compound & case & functional & remark & result \\
\hline
the reaction MoCl4* + Si* → MoCl3* + SiCl* on Mo(321) precovered with 5.4 Si per nm² & 1.11 nm² cell & r2SCAN+rVV10//rev-vdW-DF2 & the same calculation in rev-vdW-DF2 missed its lab check on clean surfaces' barriers & energy of the transition state less that on the clean surface, both relative to the gas 2.44 eV \\
surface reaction Al(C$_2$H$_5$)$_3$* + ZrCl$_4$* → Al(C$_2$H$_5$)$_3$Cl* + ZrCl$_3$* on an Al-terminated (110) slab of D0_23 ZrAl$_3$ & - & r2SCAN+rVV10//rev-vdW-DF2 & the same calculation in rev-vdW-DF2 missed its lab check; further bonds break past the saddle & activation barrier from the separately adsorbed reactants 1.66 eV \\
hydroxylated α-Al$_2$O$_3$(0001) surface with 15.3 bridging OH groups per nm² & band of the umbrella of CH3 bonded to Al (the lower in wavenumber of 2 such; one mode per cell) at the reacting site after the step O-SiMe3* + Al2Me6 → O-Al2Me5* + SiMe4 (earlier: SiMe3(NMe2) binds at O-H and loses NMe2 as HNMe2), computational cell 1.4 nm² in area & rev-vdW-DF2 & such values missed their lab check in r2SCAN+rVV10; the product may have lower forms & harmonic wavenumber 1085 cm-1 \\
free-standing graphene with a trivacancy & N = 69 atoms in the sheet's supercell & RPBE-D3(0) on r2SCAN+rVV10 geometries & - & net spin moment 1 μB \\